Simulation summary

We ran PBEsol on cubic Co$_7$W [Fm-3m] (biaxially strained by -1% in the (001) plane) and found that its crystal density is 11.47 g cm⁻³, its average nearest-neighbor distance ⟨d$_{NN}$⟩ is 2.461 Å, its min. W–1NN distance is 2.461 Å, its maximum first-shell W–neighbour separation r$_{max}$ is 2.490 Å and its strain along the (001) plane normal is 1.290 %.